Calculated properties

Within r2SCAN ΔSCF on r2SCAN+rVV10 geometries, a C atom (bonded to 3 H and C; one of 2 alike) of intact adsorbed Ru(EtCp)2 on bare monoclinic HfO2(001) (coverage 0.95 per nm²) (remark: not checked against measurements; the surface is metastable, as it has a lower form; partly dissociated, with a bond stretched by over 18%; a bond of the surface opens) is found to have a core-level C 1s binding-energy shift (relative to C bonded to 3 H and C in gaseous Ru(EtCp)2) of -0.04 eV, an initial-state part of the C 1s shift (relative to C bonded to 3 H and C in gaseous Ru(EtCp)2) of 0.94 eV and a final-state (screening) part of the C 1s shift (relative to C bonded to 3 H and C in gaseous Ru(EtCp)2) of -0.98 eV.